Compound & Space group & Functional & Remark & Result \\
\hline
orthorhombic Bi1 K2 Li4 Sb1 & Pmm2 & BLYP & doubtful & hole mass (harmonic mean over directions) 0.276 m_e \\
Li2ReBr2Cl4 & P-1 & rVV10 & not the ground state; doubtful & hole mass (harmonic mean over directions) 1.741 m_e \\
orthorhombic Ba3 N3 Ta1 & Cmcm & DFT (r2SCAN) & - & hole mass (harmonic mean over directions) 0.953 m_e \\
ZnGeN2 & R-3m & DFT (r2SCAN) & - & hole mass (harmonic mean over directions) 0.627 m_e \\
monoclinic Au1 I2 Tl1 & C2/m & DFT-PBEsol & - & hole mass (harmonic mean over directions) 0.483 m_e; shear modulus (Hill average) 4.30 GPa; Young's modulus (Hill average) 11.33 GPa; Poisson's ratio (Hill average) 0.318; longitudinal speed of sound in a polycrystal 1.518 km/s \\
monoclinic Ge3 Ni2 O8 & C2/m & PBEsol+U & doubtful & hole mass (harmonic mean over directions) 1.626 m_e \\
wurtzite-stannite Ag$_{2}$ZnSiS$_{4}$ & - & PBEsol+D3 & - & hole mass (harmonic mean over directions) 1.068 m_e \\
hexagonal Ba3 Mg1 O4 & P6$_{3}$/mmc & DFT-PBEsol & doubtful: two programs disagree under PBEsol & hole mass (harmonic mean over directions) 0.895 m_e \\
InAsO4 & Cmcm & DFT (r2SCAN) & - & hole mass (harmonic mean over directions) 1.696 m_e; shear modulus (Hill average) 44.08 GPa; Young's modulus (Hill average) 112.3 GPa; Poisson's ratio (Hill average) 0.274; longitudinal speed of sound in a polycrystal 5.150 km/s \\
cubic Cl6 Ir1 Na1 Rb2 & Fm$\bar{3}$m & vdW-DF3-opt2 & - & hole mass (harmonic mean over directions) 2.192 m_e; shear modulus (Hill average) 14.84 GPa; Young's modulus (Hill average) 37.82 GPa; elastic constant C11 57.87 GPa; elastic constant C12 13.02 GPa; elastic constant C44 11.19 GPa \\
rhombohedral Ge1 S2 Sr1 & R$\bar{3}$m & DFT-PBEsol & doubtful & hole mass (harmonic mean over directions) 0.491 m_e \\
trigonal Ba1 Hf1 O8 P2 & P$\bar{3}$m1 & DFT (r2SCAN) & doubtful & hole mass (harmonic mean over directions) 2.745 m_e \\
tetragonal Ag1 Al1 Si1 Te4 & I$\bar{4}$ & DFT (r2SCAN) & - & hole mass (harmonic mean over directions) 0.337 m_e; shear modulus (Hill average) 18.35 GPa; Young's modulus (Hill average) 46.13 GPa; elastic constant C11 46.62 GPa; elastic constant C12 19.33 GPa \\
Mg2CdTeSe2 & Cc & revTPSS & doubtful & hole mass (harmonic mean over directions) 0.429 m_e \\
monoclinic Ag2 Li1 Nb1 S3 Se1 & Cm & optB88-vdW & - & hole mass (harmonic mean over directions) 0.858 m_e; energy of mixing from LiAg2NbSe4 and LiAg2NbS4 in the P-42m structure -2.388 meV/atom \\
rhombohedral Cd5 S3 Se3 Zn1 & R3 & TASK & - & hole mass (harmonic mean over directions) 0.453 m_e \\
KNa2TlBrCl3 & Pm & SCAN & - & hole mass (harmonic mean over directions) 1.386 m_e \\
triclinic Ga1 O2 P1 Se2 & P1 & r2SCAN+D3(BJ)-ATM & - & hole mass (harmonic mean over directions) 1.003 m_e \\
monoclinic C4 La4 O1 S3 & Cm & r2SCAN+D3(BJ) & - & hole mass (harmonic mean over directions) 2.510 m_e \\
tetragonal Ba1 N2 O4 Sr1 Ta2 & I4mm & HLE16 & doubtful & hole mass (harmonic mean over directions) 1.565 m_e \\
rhombohedral Br6 Cs1 I1 & R$\bar{3}$m & DFT-PBEsol & - & hole mass (harmonic mean over directions) 1.454 m_e; shear modulus (Hill average) 4.38 GPa; Young's modulus (Hill average) 11.46 GPa; elastic constant C11 13.89 GPa; elastic constant C12 6.27 GPa \\
trigonal Br2 Cl1 Cs3 & P$\bar{3}$m1 & TM & doubtful & hole mass (harmonic mean over directions) 2.060 m_e \\
monoclinic Br1 I1 In2 S2 & Cm & r2SCAN+D3(BJ) & doubtful & hole mass (harmonic mean over directions) 0.803 m_e \\
rhombohedral Bi2 Ge2 S2 Te3 & R3m & rVV10 & doubtful: two programs disagree under rVV10 & hole mass (harmonic mean over directions) 1.399 m_e \\
orthorhombic Pt1 S4 Sn1 & Imma & DFT-PBEsol & - & hole mass (harmonic mean over directions) 0.638 m_e; shear modulus (Hill average) 28.70 GPa; Young's modulus (Hill average) 71.00 GPa; Poisson's ratio (Hill average) 0.237; longitudinal speed of sound in a polycrystal 3.863 km/s \\
RbKNaP & P63mc & DFT-PBEsol & - & hole mass (harmonic mean over directions) 1.003 m_e; shear modulus (Hill average) 10.11 GPa; Young's modulus (Hill average) 25.31 GPa; elastic constant C11 35.01 GPa; elastic constant C12 12.46 GPa \\
tetragonal Hf1 N2 Zn1 & I4$_{1}$/amd & DFT (r2SCAN) & - & hole mass (harmonic mean over directions) 0.577 m_e \\
Li2BaTe2 & I4/mmm & DFT-PBEsol & - & hole mass (harmonic mean over directions) 0.445 m_e; shear modulus (Hill average) 18.45 GPa; Young's modulus (Hill average) 46.54 GPa; elastic constant C11 68.22 GPa; elastic constant C12 10.59 GPa \\
monoclinic As1 Cu2 S8 Sb1 & C2 & rVV10 & - & hole mass (harmonic mean over directions) 1.212 m_e; shear modulus (Hill average) 7.14 GPa; Young's modulus (Hill average) 19.23 GPa; Poisson's ratio (Hill average) 0.346 \\
trigonal K6 O1 Po2 & P$\bar{3}$m1 & rev-vdW-DF2 & - & hole mass (harmonic mean over directions) 0.722 m_e \\
rhombohedral ordered Mg$_{0.75}$Zn$_{0.25}$O & R$\bar{3}$m & DFT-PBEsol & - & hole mass (harmonic mean over directions) 1.103 m_e \\
tetragonal Li2 Rb2 Se1 Te1 & P4mm & MVS & doubtful & hole mass (harmonic mean over directions) 0.912 m_e \\